compound	system	functional	remark	ΔE_seg for the lowest-energy segregation site, bulk CoSi2 substitutional reference (negative = attractive) [eV]
Cu-for-Si substitution at the Σ11 (113)[1-10] symmetric tilt grain boundary in cubic fluorite-type CoSi2	solute coverage of one atom per 0.94 nm²	RPBE	not checked against measurements	-1.06
substitutional As on the Si site at the Si-terminated CoSi2(111)/N-terminated WC-type TaN(0001) coincidence interface	areal solute density 1/0.86 nm⁻², commensurate 7:12 surface cells, θ = 10.9°, ε(TaN) = -2.2%, -2.2%	RPBE	not checked against measurements; an idealized interface, with no sites tried inside the TaN; a lower structure may exist; the clean interface may be only metastable	-0.33